First-principles data

| crystal | symmetry | functional | lowest optical phonon at the zone centre (negative if imaginary) [cm⁻¹] |
|---|---|---|---|
| NiTa3Nb2Ru6 | P4mm | SevenNet-l3i5 (machine-learned potential) | -91.50 |
| SrAuZn2Ga | I4mm | PBEsol | 52.73 |
| MgPb2SnS4 | C2/m | PBEsol | 51.49 |
| Sr2CoAl2O6 | C2/m | PET-OMat-S (machine-learned potential) | -84.99 |